Calculated properties

Within TASK, vacant O site near the boundary between non-crystalline Y2O3 and non-crystalline SiO2 (d = 2.7 Å from interface 1 into a-Y2O3, local coordination 4 × Y) (remark: one site in one model; shallow levels aren't counted; the defect moves or rebonds away from this site; a lower structure may be missing) is found to have a thermodynamically stable charge state with EF at the valence band maximum of amorphous Y2O3 of 2 e and a stable defect charge for the Fermi level at the bottom of the conduction band of amorphous Y2O3 of -2 e.